Ti<sub>3</sub>RhAl<sub>2</sub>C [Fd-3m]; r2SCAN; 2p orbital population per C atom (occupied states): 3.4; centroid of the occupied C 2p PDOS (E<sub>F</sub> = 0): -3.26 eV
Y<sub>2</sub>RuIr<sub>3</sub>Si<sub>4</sub> [P-4m2]; r2SCAN; 3p orbital population per Si atom (occupied states): 2.8; centroid of the occupied Si 3p PDOS (E<sub>F</sub> = 0): -4.18 eV
Ca<sub>6</sub>AuBi<sub>5</sub> [Cmmm]; r²SCAN+rVV10; dip position in the reflection spectrum: 400 nm; reflectance at the dip: 30 %
Y<sub>2</sub>AuSn [P2<sub>1</sub>/m]; r2SCAN; unscreened Drude plasma frequency ħω_p: 3.05 eV; smallest eigenvalue of the unscreened plasma frequency tensor: 2.11 eV; lowest plasmon frequency: 12.99 eV; plasmonic figure of merit −ε′/ε″ at 633 nm: 0.06; percentage of solar radiation absorbed by an opaque slab: 50 %; VLT (10 nm film): 34 %
C<sub>12</sub>H<sub>24</sub>Cl<sub>2</sub>CuN<sub>4</sub>O<sub>18</sub>Sr<sub>2</sub> [P-1]; r²SCAN+rVV10; shortest Sr–O bond length: 2.50 Å
Cu₂HgSnTe₄ [No. 121]; r²SCAN+rVV10; interband ε<sub>2</sub> at 0.5 eV: 4.5; interband ε<sub>2</sub> at 0.75 eV: 5.5; interband ε<sub>2</sub> at 1 eV: 7.7; interband ε<sub>2</sub> at 1.25 eV: 14; interband ε<sub>2</sub> at 1.5 eV: 9.8; interband ε<sub>2</sub> at 2 eV: 8.2
ZrTiB<sub>4</sub> [P6/mmm]; r2SCAN; ρλ along the worst axis: 29.0 ×10⁻¹⁶ Ω m²
Cu<sub>2</sub>AuF<sub>6</sub> [P-1]; r2SCAN; incompressibility: 30 GPa